First-principles data

| Formula | Symmetry | Case | Method | Remark | Migration barrier (within the (001) plane) [eV] | Upper bound on the migration barrier (in all three dimensions) [eV] | Top of the highest hop in which the guest moves (above the lowest guest-vacancy pair) [eV] |
|---|---|---|---|---|---|---|---|
| TaB2 | P6/mmm | Cu migration by the vacancy mechanism, on Ta's site, paired with a vacancy of Ta | PBEsol on r2SCAN geometries | not checked against measurements; activation energies built on it missed their lab check | 5.49 | 8.40 | 5.49 |